DFT results

## VSnS4 (C2/m), free-standing 2D crystal, 2 ML
PBE+D3(BJ) results
mean distance to the nearest neighbour: 2.390 Å
height between the outermost atoms: 8.426 Å
mean spacing of the layers: 5.500 Å